Simulation summary

Mn6CuAl in P4/mmm
functional: MACE-MPA-0 (machine-learned potential)
GH: 60.75 GPa
Young's modulus (Voigt–Reuss–Hill average): 154.8 GPa
elastic tensor component C11: 153.8 GPa
elastic tensor component C12: 95.30 GPa
elastic tensor component C13: 96.04 GPa
elastic tensor component C33: 146.1 GPa

cubic diamond (C)
functional: GFN1-xTB (tight binding)
GH: 508.3 GPa
Young's modulus (Voigt–Reuss–Hill average): 1155 GPa
relative energy E_rel vs. the R-3m (form 1) polymorph: -212.4 meV atom⁻¹
ν_VRH: 0.137
Vickers hardness (empirical model): 76.75 GPa
measured: shear modulus = 535 GPa (diamond), Young's modulus = 1000 GPa (diamond), Poisson's ratio = 0.07 (diamond, 298 K), Vickers hardness = 10000 kgf/mm² (diamond)

Au2NiSn3 in R-3c
functional: SevenNet-0 (machine-learned potential)
GH: 10.95 GPa
Young's modulus (Voigt–Reuss–Hill average): 31.43 GPa
elastic tensor component C11: 91.11 GPa
elastic tensor component C12: 78.75 GPa
elastic tensor component C13: 67.16 GPa
elastic tensor component C33: 123.9 GPa

ZrSi5C6 in P31m
functional: GFN1-xTB (tight binding)
GH: 86.52 GPa
Young's modulus (Voigt–Reuss–Hill average): 224.7 GPa
elastic tensor component C11: 310.6 GPa
elastic tensor component C12: 137.9 GPa
elastic tensor component C13: 103.8 GPa